Q: What does PET-OMat-S (machine-learned potential) give for BeTe (F-43m) (-2.25% uniaxial strain along [110])?
A: The total energy per atom referenced to zero strain is 3.986 meV/atom and the uniaxial stress (+ tensile, − compressive) is -2.473 GPa.